| formula | case | functional | remark | top of the ALD temperature window over a 50 to 400 °C sweep [°C] |
|---|---|---|---|---|
| thermal ALD of Rh on Rh(211) from Rh(C2H4)2(acac), then O2, then H2 | doses: 10 Pa for 2 s then 100 Pa for 10 s then 100 Pa for 10 s, with 5 s purges, acac: acetylacetonate | a mean-field microkinetic model on r2SCAN+rVV10//rev-vdW-DF2 (worse than guessing on published processes) | this model missed its lab check; every site acts as a step edge in the model; the model has no sink for the precursor's carbon, so any that stays limits growth; no sign that the precursor is stable; saturation is unsure, as dense layers rebuild the surface; the slab's lower magnetic state isn't used; the window has gaps | 400 |
| Ru thermal ALD on the Ru(101̄5) surface with Ru(acac)3 as the precursor and O₃ as the co-reactant | doses: 10 Pa for 2 s then 100 Pa for 10 s, with 5 s purges, acac: acetylacetonate | a mean-field microkinetic model on RPBE//rev-vdW-DF2 (worse than guessing on published processes) | this model missed its lab check; every site acts as a step edge in the model; the precursor already loosens a ligand as it lands; the model has no sink for the precursor's carbon, so any that stays limits growth; no sign that the precursor is stable; saturation is unsure, as dense layers rebuild the surface; near this end, etching may be this functional's error | 225 |